Within r2SCAN, the (110) surface of LiBi (P4/mmm) (9.4 Å film) is found to have an avg. NN distance r_NN of 3.015 Å, a slab thickness d between the centres of the outermost atoms of 6.838 Å and a minimum interatomic distance of 2.954 Å.
ordered Zr₀.₂₅Ti₀.₇₅ (Imm2) was studied in PBE, where its average distance between Ti and its 12 nearest neighbours equals 2.988 Å.
Within r2SCAN, an As-for-Se substitution (AsSe) (site 7 of 7) in ordered NbWS₀.₅Se₃.₅ (Pm) (on 1 of 14 sublattice sites) (remark: doubtful: it includes the strain energy of another functional's geometry) is found to have an energy of substitution of 1.81 eV.
Within PBEsol, a (0 0 1)-oriented MgZr₂O₅ surface (Cmcm) (film thickness 5.2 Å) is found to have an ionization potential (IP) of 5.48 eV.
Within r2SCAN, Co (Fm-3m) is found to have a magnetization M of 1.81 Bohr magnetons per atom. In experiments on Co (Fm-3m), the saturation moment per atom is 1.7 μB (close-packed cubic).
Within PBE, a (0 1 0)-oriented In₃AlGaN₂As₃ surface (Cm) (film thickness 3.9 Å) is found to have an ionization potential (IP) of 5.40 eV.
Within mBJ, ilmenite-type potassium metaantimonate is found to have an average electron effective mass of 0.67 m0.
Within WC, a (1 0 0)-oriented LaMnRuSi₂ surface (I4̄m2) (film thickness 6.1 Å) is found to have an electron work function of 3.50 eV.
An O-for-N substitution (ON) in NbW₂C₂N (P3m1) (on 1 of 4 sublattice sites) was studied in BLYP (remark: doubtful: it includes the strain energy of another functional's geometry), where its energy of substitution equals -0.92 eV.
The (001) surface of β-MoB (Cmcm) (6.1 Å film) was studied in PBEsol, where its density of states within about 0.2 eV of the Fermi energy equals 0.670 states/eV per atom.
Within r2SCAN, an I-for-Te substitution (ITe) (next to 2 Mn and 2 Zn) in MnZn₂Te₃ (Cm) (on 1 of 18 sublattice sites) (remark: doubtful: it includes the strain energy of another functional's geometry) is found to have an energy of substitution of 1.21 eV.
ordered Mg₀.₂₅Zn₀.₇₅O (Amm2) was studied in PBE (remark: doubtful: it includes the strain energy of another functional's geometry), where its formation energy equals -1.70 eV atom⁻¹.